When In3P2As (space group #119) is calculated with PBE+D4, the formation energy is -0.19 eV/atom. When AlCNi3 (space group #221) (with the lattice vectors of MgCNi3) is calculated with PBE, the bulk modulus is 171 GPa.